Simulation summary

1. HgAl2Te4 (I-4): DD-RSH-CAM with spin-orbit coupling computed DD-RSH-CAM minimum direct gap minus fundamental gap 0.00 eV
2. Cu2SiSe3 (Cc): DD-RSH-CAM with spin-orbit coupling computed DD-RSH-CAM minimum direct gap minus fundamental gap 0.00 eV
3. RbNaTa2O6 (Fm-3m): DD-RSH-CAM with spin-orbit coupling computed DD-RSH-CAM minimum direct gap minus fundamental gap 0.00 eV
4. Cu2S (P4_32_12): DD-RSH-CAM with spin-orbit coupling computed DD-RSH-CAM minimum direct gap minus fundamental gap 0.02 eV